## LiCu2Si (Fm-3m), J ⟂ [10-1] within the (111) surface plane, single crystal, Fuchs-Sondheimer-type diffuse surfaces with p = 0
r²SCAN + a Boltzmann size-effect model results
remark: not checked against measurements; its bulk resistivity comes from a calculation that missed its lab check
film resistivity ρ at t = 5 nm, T = 295 K: 14.6 uOhm cm
film resistivity ρ at t = 10 nm, T = 295 K: 10.1 uOhm cm
film resistivity ρ at t = 20 nm, T = 295 K: 7.65 uOhm cm

## L12 scandium trialuminide, monocrystalline, zero surface specularity, mean over crystallographic orientations
RPBE + a Boltzmann size-effect model results
remark: not checked against measurements; its bulk resistivity comes from a calculation that missed its lab check
film resistivity ρ at t = 5 nm, T = 295 K: 19.1 uOhm cm
film resistivity ρ at t = 10 nm, T = 295 K: 13.6 uOhm cm
film resistivity ρ at t = 20 nm, T = 295 K: 10.4 uOhm cm
film resistivity ρ at t = 50 nm, T = 295 K: 8.45 uOhm cm